DFT results

ZnPbF₆ in R3̄ / r²SCAN+U / density ρ 5.81 g/cm3 / energy above the lowest-energy combination of other phases -44 meV atom⁻¹